{"formula": "a-InGaZnO (In:Ga:Zn = 4:2:3)", "case": "O atom (bonded to 2 In and 2 Zn; 3.57 Å from the defect) at an O vacancy holding one H (charge -1; as H on metal; the missing O was bonded to 1 In, 1 Ga and 2 Zn; nearest metals In at 1.4 Å, In at 2.1 Å, In at 2.1 Å, Zn at 3.0 Å and Ga at 3.4 Å)", "xc": "LAK on r2SCAN geometries", "remark": "such values missed their lab check; a learned potential made the glass; metals trap two of the electrons, and in HSE06 such forms are almost never as stable as charge +1", "¹⁷O quadrupolar coupling constant C_Q [MHz]": -3.01}